Calculated properties

Sc₆Ru₄FeCo in Pmma, #51, 2/2 SL by HISS → magnetic moment per atom 0.21 Bohr magnetons per atom
CaCoAuSiGe in Imm2, #44, 1/1 SL by DFT (LDA) → magnetic moment per atom 0.16 Bohr magnetons per atom
CoNi in P4/mmm, 3 + 3 superlattice by DFT-PBEsol → magnetic moment per atom 1.09 Bohr magnetons per atom [experiment: CoNi (Fm-3m): saturation moment per atom = 1.2 μB (extrapolated to 0 K and infinite field, magnetic induction)]
ordered Mo₀.₅W₀.₅Pt₂Co in Amm2, #38, 1/1 SL by SOGGA11 → magnetic moment per atom 0.12 Bohr magnetons per atom
ZnCoPd₆ in P6̄m2, #187, 1/1 SL by optPBE-vdW → magnetic moment per atom 0.38 Bohr magnetons per atom
NpO2F2, sheet by PBEsol+U+SOC → magnetic moment per atom 0.19 Bohr magnetons per atom
CoNiSi₂ in P2₁/m, #11, 2/2 SL by DFT-PBEsol → magnetic moment per atom 0.08 Bohr magnetons per atom
ordered EuZn₂Si₁.₅Ge₀.₅ in Amm2, #38 by DFT-PBEsol → magnetic moment per atom 1.38 Bohr magnetons per atom